* Sr2ZnN2 [I4/mmm]: QSGW with the vertex band gap by QSGW with the vertex 2.31 eV, least direct gap by QSGW with the vertex 2.31 eV
* sodium scandium fluoride (Na3ScF6) [R3]: DFT (r2SCAN) density 2.85 g/cm³, energy above competing phases -16 meV/atom, cohesive energy 4.76 eV/atom [experimental value: Na3ScF6 (β, P21/c): density = 2.87 g/cm³ (X-ray density, X-ray diffraction)]